First-principles data

r²SCAN+rVV10 predicts that the reaction Zn-O + HCl → Zn-Cl + H-O of one molecule with one Zn-O bond in glassy InGaZnO₄ (at one 1.97 Å bond picked for a low product, with the attacked Zn bonded to 4 O, and the leaving O to 2 Zn and 2 In at angles of 84°, 113° and 166° to the bond) (remark: this method missed its lab check on reaction energies; a learned potential made the glass; other bonds change too; the search is unsure in glasses with a metal; the molecule falls apart with no barrier; the attacked bond doesn't fully break) has a ΔG_rxn (25 °C, each gas at 1 bar) of -0.52 eV, a ΔG_rxn (400 °C, each gas at 1 bar) of 0.08 eV and a ΔG_rxn (900 °C, each gas at 1 bar) of 0.87 eV.